{"formula": "tetragonal ordered Ga0.5Al0.5Sb", "sg": "I-42d", "xc": "r2SCAN meta-GGA", "shear modulus [GPa]": 34, "Young's modulus [GPa]": 84}
{"formula": "orthorhombic Ca3In4Sn", "sg": "Cmcm", "xc": "r2SCAN+rVV10", "shear modulus [GPa]": 23, "Young's modulus [GPa]": 59}
{"formula": "pyrochlore Lu2Ge2O7", "sg": "Fd-3m", "xc": "r2SCAN meta-GGA", "shear modulus [GPa]": 131, "Young's modulus [GPa]": 329}
{"formula": "Zn3BeTe4", "sg": "I-42m", "xc": "r2SCAN+rVV10", "shear modulus [GPa]": 29, "Young's modulus [GPa]": 73}
{"formula": "monoclinic Bi2MgTiO6 (bismuth magnesium titanate)", "sg": "P21/c", "xc": "r2SCAN meta-GGA", "shear modulus [GPa]": 77, "Young's modulus [GPa]": 199}
{"formula": "ScHf4N4", "sg": "I4/m", "xc": "r2SCAN meta-GGA", "shear modulus [GPa]": 139, "Young's modulus [GPa]": 346}
{"formula": "monoclinic Nd4Cu2O7", "sg": "C2/m", "xc": "r2SCAN+U", "shear modulus [GPa]": 50, "Young's modulus [GPa]": 133}
{"formula": "tetragonal Cr5SiB2", "sg": "I4/mcm", "xc": "r2SCAN meta-GGA", "shear modulus [GPa]": 160, "Young's modulus [GPa]": 363}
{"formula": "tetragonal AgZn2InS4", "sg": "I-4", "xc": "r2SCAN meta-GGA", "shear modulus [GPa]": 24, "Young's modulus [GPa]": 65}
{"formula": "rhombohedral NaSnS2", "sg": "R-3m", "xc": "r2SCAN+rVV10", "shear modulus [GPa]": 28, "Young's modulus [GPa]": 70}
{"formula": "tetragonal HoPt7Si2", "sg": "I4/mmm", "xc": "r2SCAN meta-GGA", "shear modulus [GPa]": 73, "Young's modulus [GPa]": 197}
{"formula": "orthorhombic HfOsSi", "sg": "Ima2", "xc": "r2SCAN meta-GGA", "shear modulus [GPa]": 132, "Young's modulus [GPa]": 334}
{"formula": "orthorhombic CuGa2AsTe2", "sg": "Cmc21", "xc": "r2SCAN+rVV10", "shear modulus [GPa]": 30, "Young's modulus [GPa]": 76}
{"formula": "triclinic NaCa3MgFeSi4O14", "sg": "P1", "xc": "r2SCAN+U", "shear modulus [GPa]": 35, "Young's modulus [GPa]": 92}
{"formula": "monoclinic Mg3In2S6", "sg": "C2/m", "xc": "DFT (PBEsol)", "shear modulus [GPa]": 39, "Young's modulus [GPa]": 97}
{"formula": "Ca3Cu2O5", "sg": "Immm", "xc": "r2SCAN meta-GGA", "shear modulus [GPa]": 72, "Young's modulus [GPa]": 181}
{"formula": "Ti2WSi2", "sg": "P4/mbm", "xc": "r2SCAN meta-GGA", "shear modulus [GPa]": 125, "Young's modulus [GPa]": 308}
{"formula": "hexagonal Nb3Se4", "sg": "P63/m", "xc": "DFT-LDA", "shear modulus [GPa]": 52, "Young's modulus [GPa]": 132}
{"formula": "tetragonal Zr2NbSi2", "sg": "P4/mbm", "xc": "r2SCAN meta-GGA", "shear modulus [GPa]": 111, "Young's modulus [GPa]": 270}
{"formula": "orthorhombic HoCoGe", "sg": "Pnma", "xc": "r2SCAN meta-GGA", "shear modulus [GPa]": 61, "Young's modulus [GPa]": 148}
{"formula": "tetragonal ZrMo2B2", "sg": "P4/mbm", "xc": "r2SCAN meta-GGA", "shear modulus [GPa]": 159, "Young's modulus [GPa]": 390}
{"formula": "double perovskite Ba2ScSbO6", "xc": "r2SCAN meta-GGA", "shear modulus [GPa]": 101, "Young's modulus [GPa]": 248}
{"formula": "trigonal GeAs4Te7", "sg": "P-3m1", "xc": "r2SCAN+D4", "shear modulus [GPa]": 25, "Young's modulus [GPa]": 60}
{"formula": "delafossite AgFeO2", "sg": "R-3m", "xc": "r2SCAN+U", "shear modulus [GPa]": 41, "Young's modulus [GPa]": 112}